Simulation summary

Task: estimate the r2SCAN meta-GGA result for the a-ZrO₂/crystalline MoWC₂ interface, with 7 O/nm² at the interface (remark: a learned potential made the glass).
Answer: metal work function after separation from the dielectric 5.750 eV